{"formula": "amorphous In-Ga-Zn-O (In:Ga:Zn = 2:2:1)", "case": "Ga atom (bonded to 4 O; 2.54 Å from the defect) at interstitial H (charge +1; as a hydroxyl; nearest metals Ga at 2.5 Å, Ga at 2.5 Å, In at 2.6 Å, Ga at 2.7 Å and In at 3.1 Å)", "xc": "HSE06 on r2SCAN geometries", "remark": "such values missed their lab check; a learned potential made the glass", "quadrupole interaction constant C_Q of the ⁷¹Ga nucleus [MHz]": -12.5}
{"formula": "non-crystalline InGaZnO4", "case": "Ga atom (bonded to 4 O; 3.88 Å from the defect) at an O vacancy holding two H (charge +2; as one H on metal and a hydroxyl; the missing O was bonded to 3 In and 1 Zn; nearest metals In at 2.0 Å, In at 2.3 Å, In at 2.4 Å, Zn at 2.4 Å and Zn at 3.0 Å)", "xc": "HSE06 on r2SCAN geometries", "remark": "such values missed their lab check; a learned potential made the glass", "quadrupole interaction constant C_Q of the ⁷¹Ga nucleus [MHz]": -9.9}
{"formula": "non-crystalline Ga2O3", "case": "Ga atom (bonded to 4 O; 3.76 Å from the defect) at an O vacancy holding one H (charge +1; as H on metal; the missing O was bonded to 4 Ga; nearest metals Ga at 1.8 Å, Ga at 2.1 Å, Ga at 2.2 Å, Ga at 2.3 Å and Ga at 3.4 Å)", "xc": "LAK on r2SCAN geometries", "remark": "such values missed their lab check; a learned potential made the glass", "quadrupole interaction constant C_Q of the ⁷¹Ga nucleus [MHz]": 23.5}
{"formula": "amorphous In-Ga mixed oxide with a molar In-to-Ga ratio of 1:5", "case": "Ga atom (bonded to 6 O; 3.71 Å from the defect) at an O vacancy (charge +2; the missing O was bonded to 2 In and 2 Ga; nearest metals Ga at 2.0 Å, In at 2.4 Å, In at 3.0 Å, Ga at 3.1 Å and In at 3.3 Å)", "xc": "HSE06 on r2SCAN geometries", "remark": "such values missed their lab check; a learned potential made the glass; includes a lasting rearrangement of the glass", "quadrupole interaction constant C_Q of the ⁷¹Ga nucleus [MHz]": -12.8}
{"formula": "amorphous In-Ga-Zn-O (In:Ga:Zn = 5:1:3)", "case": "Ga atom (bonded to 4 O at 1.84 to 1.87 Å), defect-free, quenched sample 4", "xc": "DFT (r2SCAN)", "remark": "such values missed their lab check; a learned potential made the glass", "quadrupole interaction constant C_Q of the ⁷¹Ga nucleus [MHz]": -10.7, "η (EFG)": 0.47}
{"formula": "amorphous In-Ga oxide (In:Ga = 1:2)", "case": "Ga atom (bonded to 4 O; 3.18 Å from the defect) at interstitial H (charge -1; as a hydroxyl; nearest metals In at 2.6 Å, In at 2.7 Å, Ga at 2.9 Å, Ga at 3.0 Å and Ga at 3.2 Å)", "xc": "DFT (r2SCAN)", "remark": "such values missed their lab check; a learned potential made the glass; metals trap two of the electrons, and in HSE06 such forms are almost never as stable as charge +1; includes a lasting rearrangement of the glass", "quadrupole interaction constant C_Q of the ⁷¹Ga nucleus [MHz]": 14.7, "η (EFG)": 0.76}
{"formula": "amorphous Ga-Zn mixed oxide with a molar Ga-to-Zn ratio of 5:1", "case": "Ga atom (bonded to 5 O at 1.88 to 2.01 Å) (the higher in coupling of 2 such), defect-free, quenched sample 1", "xc": "r2SCAN with semicore states", "remark": "such values missed their lab check; a learned potential made the glass", "quadrupole interaction constant C_Q of the ⁷¹Ga nucleus [MHz]": 22.9}
{"formula": "amorphous Ga-Zn mixed oxide with a molar Ga-to-Zn ratio of 1:1", "case": "Ga atom (bonded to 4 O; 3.57 Å from the defect) at an O vacancy holding one H (charge +1; as H on metal; the missing O was bonded to 2 Ga and 2 Zn; nearest metals Zn at 1.8 Å, Zn at 2.0 Å, Ga at 2.5 Å, Zn at 3.0 Å and Ga at 3.0 Å)", "xc": "DFT (r2SCAN)", "remark": "such values missed their lab check; a learned potential made the glass", "quadrupole interaction constant C_Q of the ⁷¹Ga nucleus [MHz]": -13.2, "η (EFG)": 0.73}
{"formula": "amorphous In-Ga-Zn oxide (In:Ga:Zn = 1:3:2)", "case": "Ga atom (bonded to 4 O at 1.83 to 1.89 Å), defect-free, quenched sample 4", "xc": "DFT (r2SCAN)", "remark": "such values missed their lab check; a learned potential made the glass", "quadrupole interaction constant C_Q of the ⁷¹Ga nucleus [MHz]": 13.8, "η (EFG)": 0.20}
{"formula": "amorphous In-Ga-Zn-O (In:Ga:Zn = 4:2:3)", "case": "Ga atom (bonded to 4 O; 3.82 Å from the defect) at an O vacancy (charge +2; the missing O was bonded to 2 In, 1 Ga and 1 Zn; nearest metals Ga at 2.0 Å, In at 2.1 Å, In at 2.5 Å, Zn at 2.6 Å and Zn at 3.2 Å)", "xc": "DFT (r2SCAN)", "remark": "such values missed their lab check; a learned potential made the glass", "quadrupole interaction constant C_Q of the ⁷¹Ga nucleus [MHz]": 17.9, "η (EFG)": 0.46}
{"formula": "amorphous In-Ga-Zn-O (In:Ga:Zn = 1:1:2)", "case": "Ga atom (neighbours O at 1.85, 1.86 and 1.86 Å; H at 1.58 Å; nearest metal Zn at 2.89 Å; 1.58 Å from the defect) at interstitial H (charge -1; as H on metal; nearest metals Ga at 1.6 Å, Zn at 2.1 Å, Zn at 3.0 Å, In at 3.2 Å and Zn at 3.3 Å)", "xc": "HSE06 on r2SCAN geometries", "remark": "such values missed their lab check; a learned potential made the glass; usually not the lowest form at this charge; includes a lasting rearrangement of the glass", "quadrupole interaction constant C_Q of the ⁷¹Ga nucleus [MHz]": -16.2, "η (EFG)": 0.34}
{"formula": "amorphous In-Ga-Zn-O (In:Ga:Zn = 1:4:1)", "case": "Ga atom (bonded to 4 O; 3.74 Å from the defect) at an O vacancy holding one H (charge -1; as H on metal; the missing O was bonded to 1 In and 2 Ga; nearest metals Ga at 1.4 Å, In at 1.9 Å, Ga at 2.1 Å, In at 3.4 Å and Ga at 3.5 Å)", "xc": "DFT (r2SCAN)", "remark": "such values missed their lab check; a learned potential made the glass; metals trap two of the electrons, and in HSE06 such forms are almost never as stable as charge +1", "quadrupole interaction constant C_Q of the ⁷¹Ga nucleus [MHz]": -15.9, "η (EFG)": 0.61}
{"formula": "amorphous In-Ga mixed oxide with a molar In-to-Ga ratio of 3:1", "case": "Ga atom (bonded to 4 O at 1.83 to 1.88 Å) (the higher in coupling of 2 such), defect-free, quenched sample 2", "xc": "DFT (r2SCAN)", "remark": "such values missed their lab check; a learned potential made the glass", "quadrupole interaction constant C_Q of the ⁷¹Ga nucleus [MHz]": 17.9, "η (EFG)": 0.15}